DFT results

cubic BaPPt (P213), neutral V_P center, 24-atom cell, chemical potentials of the pure elements
functional: r²SCAN
formation energy: 2.8 eV

monoclinic Cd2O8Sn3 (C2/m)
functional: MACE-MPA-0 (machine-learned potential)
remark: without LO-TO splitting
maximum zone-center phonon frequency (no LO-TO splitting): 609 cm⁻¹

monoclinic MoNbO8V (Cm), F_O center (site 5 of 8), 6.25% F-doped
functional: r²SCAN
change in average atomic volume: 0.425 %

Pt3TeSe5 (P3m1), neutral Se vacancy (site 5 of 5), 36-atom cell
functional: PBE+D3(BJ)
D(E) averaged from about 0.4 eV below to about 0.4 eV above EF: 0.323 states/eV per atom

cubic CHf4N3 (Pm-3m), neutral N_C center, 32-atom cell, chemical potentials of the pure elements
functional: GGA-PBEsol
formation energy: -1.6 eV

triclinic GeSi5 (P-1), Sb_Ge center, 1-in-4 replacement
functional: DFT-LDA
remark: doubtful: it includes the strain energy of another functional's geometry
substitution energy E_sub: 0.8 eV

PtInGa (F-43m), (110) surface, 10.9 Å film
functional: GGA-PBE
remark: doubtful: it includes the strain energy of another functional's geometry
E_surf: 0.8 J m⁻²

InSbTe3, sheet
functional: rSCAN
computed band gap Eg: 0.4 eV

rhombohedral Al2B2O7Sr (R32), neutral V_B center, 36-atom supercell
functional: GGA-PBEsol
total spin moment ms of the cell: 3 μB

rhombohedral ErSeTeTl (R3m)
functional: MACE-MPA-0 (machine-learned potential)
frequency of the lowest Γ-point optical mode (negative values denote imaginary frequencies): 37.34 cm⁻¹

rhombohedral HfO3Zn (R3c)
functional: SevenNet-l3i5 (machine-learned potential)
elastic stiffness c44: 70.03 GPa
VRH Poisson's ratio: 0.288
longitudinal sound speed in the polycrystalline material: 5.460 km s⁻¹
transverse elastic wave velocity in the polycrystal: 2.981 km s⁻¹
ΘD (elastic): 433.7 K

orthorhombic B2BeMg2O6 (Pnn2)
functional: MACE-MPA-0 (machine-learned potential)
heat of formation: -2.6 eV/atom

orthorhombic CaO3Zr, (100)-oriented surface, 5.8 Å thick layer
functional: DFT-LDA
CBM depth below vacuum: 1.9 eV

TiTaRu2 (P4/mmm), (110) surface, 4.4 Å film
functional: GGA-PBEsol
remark: doubtful: it includes the strain energy of another functional's geometry
E_surf: 2.5 J m⁻²

CdHgTe2 (P3m1), (11-20) surface, 6.9 Å film
functional: GGA-PBEsol
E_surf: 0.2 J m⁻²

rock-salt LaTe (Fm-3m), (001) surface, 16.2 Å film
functional: PET-OMat-S (machine-learned potential)
E_surf: 0.3 J m⁻²

Rh, (111) film, about 11 Å thick, with iridium in place of the outermost rhodium
functional: DFT-LDA
work function Φ: 5.9 eV

monoclinic Ga2InN6Sc3 (Cm), neutral V_Ga center (site 2 of 2), 24-atom cell, chemical potentials of the pure elements
functional: r²SCAN
formation energy: 6.3 eV

zinc-blende GaP (F-43m), (110) surface, 11.7 Å film
functional: HSE06@PBE
CBM depth below vacuum: 3.9 eV
experimental value: electron affinity 3.45 eV (single crystal, (110) face, cleaved surface, approximate preliminary value, photoemission)

tetragonal Al3Li (I4/mmm), (100)-oriented surface, 12.1 Å thick layer
functional: GGA-PBE
D(E) averaged from about 0.2 eV below to about 0.2 eV above EF: 0.358 states/eV per atom

LiNbO3-type MgO3Si, (11-20)-oriented surface, 4.8 Å thick layer
functional: GGA-PBEsol
E_surf: 1.3 J m⁻²

LiTi3S6 (P-3m1), Zr substituting for Ti (site 1 of 2), 1 in 12
functional: optB88-vdW
remark: doubtful: it includes the strain energy of another functional's geometry
substitution energy E_sub: -0.5 eV

monoclinic Al7As2InP2Sb4 (Cm)
functional: PET-OMat-S+D3(BJ) (machine-learned potential)
incompressibility: 63 GPa

rhombohedral O3Rb2Sn2 (R-3m)
functional: MACE-MPA-0 (machine-learned potential)
heat of formation: -1.5 eV/atom

trigonal ordered Sc0.5In0.5N (P3m1), (11-20)-oriented surface, 5.3 Å thick layer
functional: GGA-PBE
CBM depth below vacuum: 3.4 eV

cubic ordered Hf0.75Ti0.25N (Pm-3m), neutral Ti_Hf center, 32-atom supercell
functional: DFT-LDA
D(E) averaged from about 0.4 eV below to about 0.4 eV above EF: 0.362 states/eV per atom

GeSi4 (Cm), Mg substituting for Si (site 6 of 8), 1 in 24
functional: GGA-PBE
substitution energy E_sub: 2.0 eV

L10 NiPt, (101)-oriented surface, 13.0 Å thick layer
functional: CHGNet 0.3.0 (machine-learned potential)
E_surf: 1.2 J m⁻²

rhombohedral O6TeZn3 (R3), Fe_Zn center (site 1 of 3), 8.33% Fe-doped
functional: GGA-PBEsol
remark: doubtful: the moment doesn't fit the electron count, so bands are partly filled on this k-mesh
total spin moment ms of the cell: 4.473 μB
maximum atom-resolved spin moment: 3.507 μB

SnGeO4 (P21/c), (010) surface, 7.5 Å film
functional: PBE0@PBE
CBM depth below vacuum: 6.0 eV

InGa3Se4 (P3m1), Pb substituting for In, 1 in 4
functional: revPBE+D3(BJ)
remark: doubtful: it includes the strain energy of another functional's geometry
substitution energy E_sub: 1.4 eV

TaNbP2 (Imm2), (010) surface, 8.4 Å film
functional: PET-MAD-S 1.6 (machine-learned potential)
E_surf: 2.8 J m⁻²